DFT results

wz-CdS (P6_3mc) with Br substituting on 6.25% of the S sites, 1.2×10²¹ cm⁻³, neutral dopants in a periodic supercell, undoped r2SCAN+rVV10 lattice parameters | r2SCAN (remark: not checked against measurements) | Δ_SOC(E_F − E_C) for the undoped host with rigid bands at the same electron concentration n: -0.002 eV
ZnS in the cubic F-43m structure with 1.56% of the S atoms replaced by I (4.0×10²⁰ cm⁻³), periodically repeated neutral dopants, lattice constants fixed at the undoped r2SCAN values | r2SCAN (remark: not checked against measurements) | Δ_SOC(E_F − E_C) for the undoped host with rigid bands at the same electron concentration n: 0.000 eV
2H-MoSe2 (P63/mmc) with I on 1% of the Se sites (3.2×10²⁰ cm⁻³), bulk layered crystal, periodic array of neutral dopants, at the undoped r2SCAN+rVV10 lattice | r2SCAN on r2SCAN+rVV10 geometries (remark: not checked against measurements) | Δ_SOC(E_F − E_C) for the undoped host with rigid bands at the same electron concentration n: 0.000 eV